DFT results

[HSE06] TlBi2CrO6 [R3]: calculated Eg^dir = 2.33 eV, calculated band-gap energy (incl. SOC) = 2.28 eV